Formula, Space group, System, Theory, dNN(Zr) at the dislocation core [angstrom], Löwdin charge on Zr at the dislocation core [e], Core-centre distance of the minimum-energy site [angstrom], "Excess Voronoi volume of the lowest-energy site, evaluated in the undecorated dislocation core [%]"
W, "Im-3m, #229", "Zr on W's site at the 1/2⟨111⟩ 71° mixed dislocation, b = 1/2⟨111⟩, line direction ⟨111⟩, slip plane (110), defect spacing of 8.2 Å along the line", GGA-PBEsol, 2.76, 0.00, 2.4, 13.0